DFT results

RPBE + transition-state theory with r2SCAN vibrations gives TiSi2 (Fddd) (0.2 at.% excess Si, with a the shortest axis and c the longest) (remark: the same calculation in r2SCAN missed its lab check on diffusion in compounds; leaves out a mechanism that could be faster; a lower path may exist) an Ea of Si net-transport diffusivity (not tracer) at 300 °C, ∥ c of 1.70 eV, a log10 of the mass-transport (non-tracer) diffusion coefficient of Si along the c axis in cm²/s at 100 °C of -25.6, a log10 of the mass-transport (non-tracer) diffusion coefficient of Si along the c axis in cm²/s at 300 °C of -17.6 and a log10 of the mass-transport (non-tracer) diffusion coefficient of Si along the c axis in cm²/s at 400 °C of -15.4. transition-state theory on optB88-vdW//r2SCAN+rVV10 predicts that the reaction O-[C8H11O2Si]* + MoCl5 → O-MoCl4* + [C8H11O2Si]Cl at a full inhibitor layer of trimethoxy(phenyl)silane (bound by SiPh(OMe)3 + H* → SiC8H11O2* + CH4O; 2.1 per nm²), less one molecule per cell, on amorphous SiO2 surface bearing 4.1 OH groups per nm² (1.45 nm² periodic slab, gas held at 10 Pa) (remark: not checked against measurements; one patch of a glass that a learned potential made; the reference layer relaxed to a lower form; the slab has a lower form; with estimated vibrations) has a decadic logarithm of the rate coefficient in s⁻¹ for reaction out of the adsorbed state at 400 °C of -5.3. scalar-relativistic CCSD(T) predicts that a neutral Rb atom interacting with a neutral Pt atom in vacuum (head-on approach along the lowest potential curve found, at the stated c.m. energy) (remark: not checked against measurements; lacks spin-orbit coupling, which matters here) has an internuclear separation at closest approach for E = 1 eV of 1.929 Å, an internuclear separation at closest approach for E = 3 eV of 1.830 Å, an internuclear separation at closest approach for E = 10 eV of 1.651 Å, an internuclear separation at closest approach for E = 30 eV of 1.441 Å and an internuclear separation at closest approach for E = 100 eV of 1.183 Å. harmonic transition-state theory on rev-vdW-DF2 predicts that CH3CHNHCH3(ads) → CH3CNHCH3(ads) + H(ads) on the Ru(10-15) surface (remark: this method missed its lab check on barriers) has a log10 of the forward rate coefficient in s⁻¹ at 200 °C of 8.7, a log10 of the forward rate coefficient in s⁻¹ at 300 °C of 9.5, a log10 of the forward rate coefficient in s⁻¹ at 400 °C of 10.1 and a log10(k_rev/s⁻¹) at 300 °C, per site at unit coverages of 7.1. r2SCAN+rVV10 predicts that Ce-doped monoclinic ZrO2 (P21/c) with 9.38% of cation sites substituted (zero stress, one Zr29Ce3O64 special quasirandom structure (SQS)) has a volumetric mass density of 5.932 g/cm³ and an effective polar-mode frequency of 336 cm^-1. rev-vdW-DF2 gives CCO(ads) → C2(ads) + O(ads) on the Ir(211) surface (remark: not checked against measurements) a reaction energy at infinite separation of the adsorbed species of -0.37 eV. LC-ωPBE gives a Si DB backed by three C atoms near the 4H-SiC(0001)/Al2O3 interface (0.8 Å into the 4H-SiC from interface 1, the Si face, (0001), of 4H-SiC against Al2O3, total charge 0, reaction: Si• + HF → Si-F + H) (remark: one path at one site in one model; a route with other bond changes is lower; not checked against measurements) a barrier for the forward reaction of 1.03 eV and a reverse reaction barrier of 0.88 eV. r2SCAN with HSE06 band edges gives a Fe interstitial in α-Si3N4 (remark: a lower state may be missing; less sure for a partly filled d or f shell; the host's gap may be too narrow) a charge-state transition level (+2/+1) referenced to the VBM of 1.80 eV, a charge-state transition level (+2/+1) under the CBM of 4.33 eV, a charge-state transition level (+1/0) referenced to the VBM of 4.71 eV, a charge-state transition level (+1/0) under the CBM of 1.42 eV, a charge-state transition level (0/−2) referenced to the VBM of 4.81 eV and a charge-state transition level (0/−2) under the CBM of 1.32 eV.